First-principles data

Formula, Symmetry, Theory, Result
TeSe, "I4/m, No. 87", r2SCAN+rVV10, states at the Fermi level per eV per atom of its element (Te 5s) 0.017; states at the Fermi level per eV per atom of its element (Te 5p) 0.47; states at the Fermi level per eV per atom of its element (Se 4p) 0.27
C14H16N2O6, "P2_1/c, No. 14", r2SCAN+rVV10, formation energy -0.38 eV per atom
Ag2Sn3Se4, "C2/m, No. 12", r2SCAN+rVV10, mean Bader basin volume (Ag) 19.8 Å³; mean Bader basin volume (Sn) 23.8 Å³; mean Bader basin volume (Se) 27.8 Å³
CaMo2O7, "P2_1, No. 4", DFT (r2SCAN), hole mass (along b) 44 m_e
C12H16Cl2CuN4O2, P-1, r2SCAN+rVV10, quadrupole coupling size (O) 10.1 MHz; highest NQR line (O) 2.87 MHz; field gradient Vzz (Cl) 12.1 ×10²¹ V/m²; field gradient's asymmetry (Cl) 0.42; quadrupole coupling size (Cl) 23.9 MHz; highest NQR line (Cl) 12.3 MHz
perovskite gadolinium manganite, -, r2SCAN+U, magnetisation 0.60 T
Ba6PtAu2S, "R3, No. 146", DFT (r2SCAN), mean Bader charge (Ba) 1.11 e; mean Bader charge (Pt) -1.79 e; mean Bader charge (Au) -1.66 e; mean Bader charge (S) -1.54 e
MgP4O6Cl10, "P-1, No. 2", r2SCAN+rVV10, electron density of states mass 6.2 m_e; effective density of conduction states at 300 K 3.9e+20 per cm³; distance to the next conduction band 0.00 eV; hole density of states mass 13 m_e; effective density of valence states at 300 K 1.1e+21 per cm³; distance to the next valence band 0.07 eV
HfAgZn, "P-6m2, No. 187", DFT (r2SCAN), states at Fermi level with spin-orbit coupling 0.53 per eV per atom
ZnBeS2, "Pna2_1, No. 33", DFT (r2SCAN), "electrons per atom (filled shells, Zn 3d) 10; band centre from the valence band top (filled shells, Zn 3d) -6.08 eV; electrons per atom (filled shells, S 3p) 4.9; band centre from the valence band top (filled shells, S 3p) -2.65 eV"
VCo2Zn, "P4/mmm, No. 123", DFT (r2SCAN), elastic constant (C11) 280 GPa; elastic constant (C12) 144 GPa; elastic constant (C13) 133 GPa; elastic constant (C33) 226 GPa; elastic constant (C44) 125 GPa; elastic constant (C66) 131 GPa
C15H13N3O3, "P-1, No. 2", r2SCAN+rVV10, hole mass (at 2° from b) 3.4 m_e